MACE-MPA-0 (machine-learned potential) gives the Fe-Pd-Ru compound FePd6Ru (P4/mmm) a lowest optical phonon at the zone centre (negative if imaginary) of 99.16 cm⁻¹. SevenNet-0 (machine-learned potential) predicts that Sc4CGa2 (I4/mmm) has a lowest optical phonon at the zone centre (negative if imaginary) of 79.68 cm⁻¹. PET-OMAD-S (machine-learned potential) gives cesium indium hydride (Cs2InH5) (P4/mmm) a lowest optical phonon at the zone centre (negative if imaginary) of 46.76 cm⁻¹. r2SCAN+D3(BJ) gives C11H15CuCl2N2O2 (P1) (at 1 GPa) a lowest optical phonon at the zone centre (negative if imaginary) of 41.54 cm⁻¹. HSE12s predicts that MgAg2HfSe4 (I-4) has a lowest optical phonon at the zone centre (negative if imaginary) of 31.75 cm⁻¹. MACE-MPA-0 (machine-learned potential) predicts that barium gallium tantalum oxide (Ba4GaTaO8) (Cmmm) has a lowest optical phonon at the zone centre (negative if imaginary) of 70.85 cm⁻¹. PBEsol gives lithium lanthanum selenide (LiLaSe2) (R-3m) a lowest optical phonon at the zone centre (negative if imaginary) of 121.5 cm⁻¹. SevenNet-l3i5 (machine-learned potential) gives the Nb-V-Pt compound Nb2V3Pt (Cmmm) a lowest optical phonon at the zone centre (negative if imaginary) of 61.99 cm⁻¹. MEAM (force field) predicts that the Ti-Ni-Al compound TiNi4Al5 (P4/mmm) (remark: doubtful: it relaxed to a cell whose proportions differ from the given one's by over 8%) has a lowest optical phonon at the zone centre (negative if imaginary) of 100.2 cm⁻¹. r2SCAN gives Si2GeSn (Pmm2) (+3% biaxial strain in the (001) plane) a lowest optical phonon at the zone centre (negative if imaginary) of 87.80 cm⁻¹. PET-OMat-S+D3(BJ) (machine-learned potential) gives C12H4F4Cl2O2 (P-1) (remark: doubtful: it relaxed to a cell whose proportions differ from the given one's by over 8%) a lowest optical phonon at the zone centre (negative if imaginary) of 44.34 cm⁻¹. MACE-MPA-0 (machine-learned potential) gives Al4Ga3P6As (R3m) a lowest optical phonon at the zone centre (negative if imaginary) of 42.85 cm⁻¹. r2SCAN gives the W-Co-Ga compound WCo4Ga3 (P4/mmm) a lowest optical phonon at the zone centre (negative if imaginary) of 86.85 cm⁻¹. PBEsol gives the Sr-Ir-Ag compound Sr4IrAg3 (R-3m) a lowest optical phonon at the zone centre (negative if imaginary) of 46.09 cm⁻¹. PET-OMat-S (machine-learned potential) gives gallium aluminum phosphide (Ga4AlP5) (I-4m2) a lowest optical phonon at the zone centre (negative if imaginary) of 76.48 cm⁻¹. PET-MAD-S 1.6 (machine-learned potential) gives GeSn4S2Te3 (I4/mmm) a lowest optical phonon at the zone centre (negative if imaginary) of -115.3 cm⁻¹. r2SCAN gives the Sc-V-Fe compound Sc2V3Fe (P63/mmc) a lowest optical phonon at the zone centre (negative if imaginary) of -79.11 cm⁻¹. PET-OMat-S+D3(BJ) (machine-learned potential) predicts that cadmium nitride (CdN6) (P21/c) has a lowest optical phonon at the zone centre (negative if imaginary) of -29.64 cm⁻¹. MACE-MPA-0 (machine-learned potential) predicts that manganese cobalt molybdenum germanide (Mn3CoMoGe3) (P6322) has a lowest optical phonon at the zone centre (negative if imaginary) of 58.85 cm⁻¹. LDA predicts that MgLi2SiS4 (I-42m) has a lowest optical phonon at the zone centre (negative if imaginary) of 102.5 cm⁻¹. rVV10 gives C5H4N2O2 (P21/m) a lowest optical phonon at the zone centre (negative if imaginary) of 41.99 cm⁻¹. PET-OMat-S (machine-learned potential) predicts that the Zr-Ir-Rh compound Zr2IrRh3 (R-3m) has a lowest optical phonon at the zone centre (negative if imaginary) of -77.78 cm⁻¹. SevenNet-0 (machine-learned potential) gives the Ca-Mg-Co compound CaMgCo4 (F-43m) a lowest optical phonon at the zone centre (negative if imaginary) of 130.0 cm⁻¹. MACE-MPA-0 (machine-learned potential) predicts that the Hf-Co-Ga compound Hf2Co3Ga (R-3m) has a lowest optical phonon at the zone centre (negative if imaginary) of 62.80 cm⁻¹. EAM (force field) gives the Ta-Cu-Al compound TaCu2Al (P63/mmc) a lowest optical phonon at the zone centre (negative if imaginary) of 70.29 cm⁻¹. PBEsol gives lithium hexafluorostannate (Li2SnF6) (P321) a lowest optical phonon at the zone centre (negative if imaginary) of 56.96 cm⁻¹, a mean electronic relative permittivity of 2.203, a long-wavelength refractive index (mean over directions) of 1.484 and a birefringence (extraordinary less ordinary index) of -0.023. PBEsol gives the Nb-W-Mo compound Nb3W2Mo4 (P-3m1) a lowest optical phonon at the zone centre (negative if imaginary) of 118.7 cm⁻¹. PET-OMAD-S+D3(BJ) (machine-learned potential) gives C14H12N2O4 (P-1) (at 3 GPa) a lowest optical phonon at the zone centre (negative if imaginary) of 86.93 cm⁻¹. MACE-MPA-0 (machine-learned potential) predicts that the Sc-Mn-Au compound ScMnAu2 (P4/mmm) (remark: not the ground state) has a lowest optical phonon at the zone centre (negative if imaginary) of 38.70 cm⁻¹. PBEsol predicts that Mo5Co (C2/m) has a lowest optical phonon at the zone centre (negative if imaginary) of 36.76 cm⁻¹. MACE-MPA-0 (machine-learned potential) predicts that Pd2Ba2TeSeO12 (C2) has a lowest optical phonon at the zone centre (negative if imaginary) of 49.08 cm⁻¹. SevenNet-l3i5+D3(BJ) (machine-learned potential) predicts that C5H8BrIN2OTe (P-1) has a lowest optical phonon at the zone centre (negative if imaginary) of 35.27 cm⁻¹.